First-principles data

Crystal	Symmetry	Case	experiment	Functional	Remark	Result
chalcopyrite GaCuSe2 (110)	No. 122	10.0 Å slab	bulk GaCuSe2 (I-42d): band gap = 1.68 eV (bulk)	DFT (PBE)	-	computed lowest direct bandgap 0.911 eV
tetragonal RuCuBaAs2 (100)	No. 119	8.3 Å slab	-	vdW-DF-cx	doubtful: it includes the strain energy of another functional's geometry	surface energy per unit area 0.9 J/m^2